* AsBiSb (Cm, no. 8): r2SCAN+rVV10 R at λ = 450 nm 74 %, R at λ = 550 nm 68 %, R at λ = 633 nm 65 %, R at λ = 650 nm 65 %
* Cu₅Zn₄ (I4/mmm, no. 139): r²SCAN R at λ = 450 nm 55 %, R at λ = 550 nm 57 %, R at λ = 633 nm 89 %, R at λ = 650 nm 91 %
* D03 Mg₃Y (Fm-3m, no. 225): r²SCAN R at λ = 450 nm 52 %, R at λ = 550 nm 62 %, R at λ = 633 nm 56 %, R at λ = 650 nm 55 %
* Ir₂NW₃ (P4₁32, no. 213): r²SCAN R at λ = 450 nm 60 %, R at λ = 550 nm 60 %, R at λ = 633 nm 60 %, R at λ = 650 nm 59 %
* In₄Pd (I4/mmm, no. 139): r²SCAN R at λ = 450 nm 77 %, R at λ = 550 nm 79 %, R at λ = 633 nm 78 %, R at λ = 650 nm 77 %
* BaAu2Zn2 (I4/mmm): r²SCAN R at λ = 450 nm 65 %, R at λ = 550 nm 69 %, R at λ = 633 nm 65 %, R at λ = 650 nm 64 %
* Al₆CoGe₂ (P-62m, no. 189): r²SCAN R at λ = 450 nm 64 %, R at λ = 550 nm 63 %, R at λ = 633 nm 63 %, R at λ = 650 nm 63 %
* Ag₂Ba₃Sn₉ (Immm, no. 71): r²SCAN R at λ = 450 nm 58 %, R at λ = 550 nm 60 %, R at λ = 633 nm 60 %, R at λ = 650 nm 60 %
* BiO₄Pd₂ (P-1, no. 2): r²SCAN R at λ = 450 nm 31 %, R at λ = 550 nm 32 %, R at λ = 633 nm 34 %, R at λ = 650 nm 33 %
* Ga₃Ge₂RuScY₂ (Amm2, no. 38): r²SCAN R at λ = 450 nm 54 %, R at λ = 550 nm 47 %, R at λ = 633 nm 48 %, R at λ = 650 nm 49 %
* CaAlSi (P63/mmc): r²SCAN R at λ = 450 nm 44 %, R at λ = 550 nm 41 %, R at λ = 633 nm 44 %, R at λ = 650 nm 44 %
* Ag₄F₂Se (Fdd2, no. 43): r²SCAN R at λ = 450 nm 20 %, R at λ = 550 nm 22 %, R at λ = 633 nm 27 %, R at λ = 650 nm 27 %
* Pd2AuSn4 (R-3m): r²SCAN R at λ = 450 nm 69 %, R at λ = 550 nm 67 %, R at λ = 633 nm 61 %, R at λ = 650 nm 60 %
* YCoGe3 (Cmmm): r²SCAN R at λ = 450 nm 46 %, R at λ = 550 nm 48 %, R at λ = 633 nm 46 %, R at λ = 650 nm 46 %
* AgMg₃Sc (C2/m, no. 12): r²SCAN R at λ = 450 nm 59 %, R at λ = 550 nm 61 %, R at λ = 633 nm 62 %, R at λ = 650 nm 62 %
* Mo₆Nb₂VW₃ (Immm, no. 71): r²SCAN R at λ = 450 nm 59 %, R at λ = 550 nm 58 %, R at λ = 633 nm 61 %, R at λ = 650 nm 61 %